Simulation summary

Crystal & Space group & Functional & Average volume per atom [Å³/atom] \\
\hline
Hf5SnGe2 & I4/mcm & r2SCAN & 20 \\
Sc2Ti4N3S3 & C2/c & r2SCAN & 13 \\
Ba6AgIn2N & P21/c & r2SCAN & 41 \\
CrCoZn2 & P4mm & r2SCAN & 13 \\
La3Au4In7 & C2/m & r2SCAN & 24 \\
Nb3Mn4Al & P4/mmm & r2SCAN & 15 \\
Na6Mn3Br14 & P3 & r2SCAN+U+rVV10 & 29 \\
BaSrAg2H6 & C2/c & r2SCAN & 15 \\